- gaseous BCl2(hmds), name: (bis(trimethylsilyl)amino)dichloroborane: G0W0@ωB97X-D3(BJ)//ωB97X-D3(BJ) (remark: not checked against measurements) binding energy of occupied level 18 counted down from the HOMO, degenerate levels counted once 22.2 eV, binding energy of occupied level 19 counted down from the HOMO, degenerate levels counted once 23.1 eV, binding energy of occupied level 20 counted down from the HOMO, degenerate levels counted once 24.9 eV, binding energy of occupied level 21 counted down from the HOMO, degenerate levels counted once 25.2 eV, binding energy of occupied level 22 counted down from the HOMO, degenerate levels counted once 26.6 eV